First-principles data

Formula	Space group	Case	Functional	Result
MgAg intermetallic	R-3m	(10-10) facet, t<sub>film</sub> = 6.0 Å	LDA	average nearest-neighbor distance 2.740 Å; geometric slab thickness excluding atomic radii 5.178 Å; minimum interatomic distance 2.709 Å
delafossite PdCoO<sub>2</sub>	-	(11-20) facet, t<sub>film</sub> = 4.2 Å	LDA	average nearest-neighbor distance 1.840 Å; geometric slab thickness excluding atomic radii 2.713 Å; minimum interatomic distance 1.795 Å
Bi2Sb4Se6Te3	C2/m	sheet, 2 layers	r2SCAN+D3(BJ)	average nearest-neighbor distance 2.863 Å; distance between the outermost atomic planes 17.19 Å; average layer spacing d<sub>avg</sub> 9.930 Å
indium gallium telluride InGaTe<sub>5</sub>	I-4	(100) facet, t<sub>film</sub> = 11.9 Å	PBEsol	average nearest-neighbor distance 2.693 Å; geometric slab thickness excluding atomic radii 10.77 Å; minimum interatomic distance 2.585 Å